| Compound | Space group | Method | Remark | Result | lab value |
|---|---|---|---|---|---|
| TiO2 | Cmmm | DFT-r2SCAN | without LO-TO splitting | maximum zone-center phonon frequency (no LO-TO splitting) 896 1/cm | TiO2 (rutile, P42/mnm): highest zone-centre phonon 826 cm⁻¹ (single crystal, B2g mode) |
| K3Pd2AuH7 | P2/m | r2SCAN+rVV10 | - | current spin polarization P (majority minus minority) 0.0 %; root-mean-square band velocity at E_F 9.17 10⁵ m/s; minimum plasma frequency over all directions 0.37 eV; ρλ figure of merit 48.6 10⁻¹⁶ Ω m²; resistivity–mean free path product along the most favorable axis 16.9 10⁻¹⁶ Ω m²; max. eigenvalue of the ω_p tensor 5.19 eV | - |
| MgTe | F-43m | at 0 K, r2SCAN+rVV10 | - | largest component of the clamped Pockels tensor 1.50 pm/V; clamped (n³r)_max 16.6 pm/V; max. n³r^S/ε (ε parallel to the field) 2.31 pm/V | - |
| orthorhombic V₃BN | Cmcm | DFT-r2SCAN | - | average volume per atom 9.8 Å³ per atom | - |
| rhombohedral BaPb₂HfO₆ | R3 | a calculation of effective masses (r2SCAN on HSE06's structure, without spin-orbit coupling) | - | mean hole effective mass m_h* 3.48 m₀; electron DOS mass 1.01 m₀; electron effective mass in the lightest direction 0.47 m₀; heaviest principal electron mass 0.51 m₀; CB to CB+1 separation ΔE at the CBM k-point 2.12 eV; DOS effective mass m_d* for holes 10.09 m₀ | - |
| rhombohedral CsSnAs₃O₆ | R3 | DFT-r2SCAN | - | electron DOS mass 5.70 m₀; electron effective mass in the lightest direction 1.15 m₀; heaviest principal electron mass 1.91 m₀; CB to CB+1 separation ΔE at the CBM k-point 0.39 eV; DOS effective mass m_d* for holes 2.41 m₀; m_h* along the lightest direction 0.60 m₀ | - |
| monoclinic ZnC₂PH₆Cl | P2₁/c | r2SCAN+rVV10 | - | crystal density 2.06 g/cm³; decomposition energy (negative if stable) 37 meV atom⁻¹; cohesive energy per atom 3.65 eV atom⁻¹ | - |
| rhombohedral YAuO₂ | R3̄m | DFT-HSE06 | - | computed smallest direct gap 3.58 eV | - |
| LaBeB | P-6m2 | DFT-r2SCAN | - | average volume per atom 16.5 Å³ per atom | - |
| cubic fluoroperovskite RbBeF₃ | - | DFT-HSE06 | - | average volume per atom 11.1 Å³ per atom | - |
| cubic Zr₃Pd₄As₄ | P4̄3m | DFT-HSE06 | - | computed smallest direct gap 1.18 eV | - |
| cubic CoRuAl₂ | Fm3̄m | DFT-r2SCAN | - | formation energy from the elements -0.64 eV atom⁻¹ | - |
| trigonal Zn₂AlSbSe₂ | P3m1 | r2SCAN+rVV10 | - | magnetic moment per atom 0.00 μB/atom | - |
| orthorhombic ScInOBr₂ | Cmcm | r2SCAN+rVV10 with independent particles and HSE06's gap, where absorption reaches 1 per μm | by direct transitions alone, 0.19 eV above the indirect gap | photon energy at which the absorption coefficient reaches 1 μm⁻¹ 2.98 eV | - |
| SrNiSi3 | I4mm | DFT-r2SCAN | - | crystal density 4.50 g/cm³; cohesive energy per atom 4.54 eV atom⁻¹; electronic DOS g(E_F) 0.31 per eV per atom | - |
| K3TlCl4 | Pm-3m | optB86b-vdW | - | formation energy from the elements -1.91 eV atom⁻¹ | - |